Simulation summary

According to r2SCAN, a single Ru ↔ Sr site swap in Ruddlesden–Popper Ru3Sr4O10 in Cmce, no. 64 (charge: 0) (remark: ends as another defect, in which an exchanged atom lies far from the site that it was given) has an energy required to interchange two atoms on nearby lattice sites of 4.65 eV.

At the r2SCAN with HSE06 band edges level, interstitial Ga in 3R-GaAgO2 (remark: further charges may be stable) shows a 300 K emission peak width (FWHM) for capture of a CBM electron by the +2 charge state of 0.35 eV.

At the r2SCAN level, the CrCa2N3(001) surface in P-1, no. 2 (outermost layer N, subsurface Ca) shows a mean of the two principal surface stresses (tension positive) of 0.8 N/m.

At the r2SCAN level, the cubic TiPbO3(211) surface in Pm-3m, no. 221 (outermost layer half a layer of O, subsurface PbTiO, from the bulk band edges) shows an E_vac − E_CBM of 4.3 eV.

According to r2SCAN+U, the IrCo2O6(110) surface in P4_2/mnm, no. 136 (outermost layer O (out of 3 O), subsurface 2 O (out of 3 O) and Co4Ir2O6) has a mean of the two principal surface stresses (tension positive) of -0.3 N/m.

According to r2SCAN with HSE06 band edges, Se vacancy in PtSnSe in Pca21 (in the growth that favours it most) (remark: further charges may be stable) has a formation energy E_f of the defect with charge +2 for a Fermi level at the top of the valence band of 1.35 eV, a formation energy E_f of the defect with charge +1 for a Fermi level at the top of the valence band of 1.82 eV and a formation energy E_f of the defect with charge 0 for a Fermi level at the top of the valence band of 2.18 eV.

According to HSE06, a Nb-on-Ti substitution in TiCu2Rb2S4 in P4_2/mcm, no. 132 (remark: further charges may be stable) has a (1+/0) donor level above the valence band of 1.81 eV and a (1+/0) donor level below the conduction band of 0.83 eV.

According to HSE06, interstitial O in Cr2BiAgO8 in I-4, no. 82 (remark: By its imaginary polar vibration the perfect crystal would distort at 0 K, and these numbers are for the undistorted form) has a (2+/1+) double donor level above the valence band of 0.58 eV, a (2+/1+) double donor level below the conduction band of 1.97 eV, a (1+/0) donor level above the valence band of 1.02 eV, a (1+/0) donor level below the conduction band of 1.52 eV, a (0/2−) transition level above the valence band of 1.69 eV and a (0/2−) transition level below the conduction band of 0.85 eV.

According to r2SCAN+rVV10, PaOBr in C2/m, no. 12 has a calculated min. direct gap of 0.31 eV and a calculated band gap with SOC of 0.23 eV.

At the r2SCAN level, the (001) surface of Ti2BN in Cmcm (ending in Ti2BN over Ti2BN) shows a mean of the two principal surface stresses (tension positive) of 2.2 N/m.

According to r2SCAN+rVV10 with HSE06 band edges, Pr on Cd's site in Cs2CdSn3Se8 in P212121 (in the growth that favours it most) (remark: further charges may be stable) has a formation energy (E_F = E_g/2) of 1.15 eV.

At the r2SCAN with HSE06 band edges level, a F-on-O substitution in GaZnON in Pca2_1, no. 29 shows a (1+/0) donor level above the valence band of 2.65 eV and a (1+/0) donor level below the conduction band of 0.03 eV.